DFT results

r2SCAN+rVV10 gives the reaction C2H4(g) → C2H4* (addition to dangling bonds; one C atom bonds to each site) at the two atoms of one dimer (bare Si and bare Si) on otherwise H-passivated Si(001)-2×1 surface (surface cell area 2.36 nm²) (remark: not checked against measurements) an adsorption energy before reaction (negative if bound) of -0.67 eV and a reaction energy (from the separated reactants to the product) of -2.42 eV.